{"compound": "hexagonal Ba3Sb2P", "space_group": "P-62m, hexagonal", "method": "PBEsol", "remark": "doubtful: the gap is so narrow that the bands may be inverted", "orientationally averaged effective hole mass (harmonic average) [m0]": 0.552}
{"compound": "triclinic CH7Ga3O", "space_group": "P-1, triclinic", "method": "r2SCAN+D3(BJ)", "remark": "doubtful", "orientationally averaged effective hole mass (harmonic average) [m0]": 1.020}
{"compound": "tetragonal Cs2HfBr5I", "space_group": "I4mm, tetragonal", "system": "-2% biaxial strain in the (110) plane", "method": "HLE17", "remark": "doubtful", "orientationally averaged effective hole mass (harmonic average) [m0]": 1.305}
{"compound": "monoclinic C2H8CdN2O4Te2", "space_group": "P2_1/c, monoclinic", "system": "at 8 GPa", "method": "N12", "orientationally averaged effective hole mass (harmonic average) [m0]": 1.529}
{"compound": "SeO2Cl2", "space_group": "Fdd2", "system": "at 4 GPa", "method": "rev-vdW-DF2", "remark": "doubtful", "orientationally averaged effective hole mass (harmonic average) [m0]": 2.752}
{"compound": "cubic Cs2RbLaF6", "space_group": "Fm-3m, cubic", "method": "r2SCAN", "remark": "doubtful", "orientationally averaged effective hole mass (harmonic average) [m0]": 1.853}
{"compound": "rhombohedral Sn3SbO4F3", "space_group": "R3, rhombohedral", "method": "r2SCAN", "orientationally averaged effective hole mass (harmonic average) [m0]": 2.312}
{"compound": "tetragonal Mg2NaAlSe4", "space_group": "I-42m, tetragonal", "method": "HSE06", "remark": "doubtful", "orientationally averaged effective hole mass (harmonic average) [m0]": 1.560}
{"compound": "orthorhombic ordered Cd0.75Hg0.25S", "space_group": "Pmm2, orthorhombic", "method": "LDA", "orientationally averaged effective hole mass (harmonic average) [m0]": 0.165}
{"compound": "triclinic RbPH", "space_group": "P1, triclinic", "system": "on the lattice of CsPH", "method": "r2SCAN", "remark": "doubtful", "orientationally averaged effective hole mass (harmonic average) [m0]": 2.821}
{"compound": "tetragonal perovskite KNbO3", "system": "+5.4% shear strain between [110] and [001]", "method": "vdW-DF2", "remark": "doubtful", "orientationally averaged effective hole mass (harmonic average) [m0]": 1.651}
{"compound": "rhombohedral CsBiSSe", "space_group": "R3m, rhombohedral", "system": "+0.8% biaxial strain in the (0001) plane", "method": "r2SCAN", "orientationally averaged effective hole mass (harmonic average) [m0]": 0.852, "energy relative to the unstrained structure [meV/atom]": 0.844, "mean in-plane stress (negative in compression) [GPa]": 0.514}